tetragonal La$_{2}$ScPd$_{4}$Sn$_{3}$ in P$\bar{4}$m2 by DFT-r2SCAN => DOS at E$_{F}$ 0.72 per eV per atom
orthorhombic CuMnSn$_{2}$Se$_{5}$ in Cmc2$_{1}$ by DFT-r2SCAN => DOS at E$_{F}$ 0.43 per eV per atom
orthorhombic Sr$_{6}$RhIr in Amm2 by r2SCAN+rVV10 => DOS at E$_{F}$ 0.61 per eV per atom
Ba4Ag2O in I4/mmm by DFT-r2SCAN => DOS at E$_{F}$ 0.75 per eV per atom
tetragonal Ca$_{2}$MgSn$_{9}$ in P4/mmm by DFT-r2SCAN => DOS at E$_{F}$ 0.34 per eV per atom
orthorhombic Sc$_{3}$IrAg$_{2}$ in Cmmm by DFT-r2SCAN => DOS at E$_{F}$ 0.59 per eV per atom
HfZrFeIr in F-43m by DFT-r2SCAN => DOS at E$_{F}$ 0.39 per eV per atom
CaIrGe2 in Cmcm by DFT-r2SCAN => DOS at E$_{F}$ 0.40 per eV per atom
monoclinic CaCuGa in C2/m by DFT-r2SCAN => DOS at E$_{F}$ 0.43 per eV per atom
cubic SrLaPd$_{4}$ in F$\bar{4}$3m by DFT-r2SCAN => DOS at E$_{F}$ 0.66 per eV per atom
tetragonal ScNiRh$_{4}$Ga$_{2}$ in P4/mmm by DFT-r2SCAN => DOS at E$_{F}$ 0.26 per eV per atom
La5GeS4 in I4/m by r2SCAN+rVV10 => DOS at E$_{F}$ 0.44 per eV per atom
rhombohedral Sr$_{2}$Pd$_{15}$Au$_{2}$ in R$\bar{3}$m by DFT-r2SCAN => DOS at E$_{F}$ 1.04 per eV per atom
rhombohedral Zn$_{7}$Ga$_{6}$ in R$\bar{3}$m by DFT-r2SCAN => DOS at E$_{F}$ 0.31 per eV per atom
monoclinic ZrTeSe$_{2}$ in P2$_{1}$/m by r2SCAN+rVV10 => DOS at E$_{F}$ 0.046 per eV per atom
tetragonal ordered LaIn$_{0.8}$Ga$_{0.2}$ in P4/mmm by DFT-r2SCAN => DOS at E$_{F}$ 0.44 per eV per atom
La2Zn5Ge in Cmcm by DFT-r2SCAN => DOS at E$_{F}$ 0.47 per eV per atom
Ti2MoS4 in C2/m by DFT-r2SCAN => DOS at E$_{F}$ 0.33 per eV per atom
tetragonal Nb$_{2}$MoRh$_{9}$ in P4/mmm by DFT-r2SCAN => DOS at E$_{F}$ 0.54 per eV per atom
orthorhombic Sr$_{10}$Al$_{4}$Si$_{6}$O in Immm by DFT-r2SCAN => DOS at E$_{F}$ 0.16 per eV per atom
orthorhombic BaCuPu$_{2}$N$_{4}$ in Cmcm by DFT-r2SCAN => DOS at E$_{F}$ 0.18 per eV per atom
tetragonal LaNiCuGe$_{2}$ in P4/nmm by DFT-r2SCAN => DOS at E$_{F}$ 0.40 per eV per atom
hexagonal BaSr$_{2}$Ga$_{2}$Al$_{3}$ in P6$_{3}$/mmc by DFT-r2SCAN => DOS at E$_{F}$ 0.35 per eV per atom
YSc5In6 in Immm by DFT-r2SCAN => DOS at E$_{F}$ 0.56 per eV per atom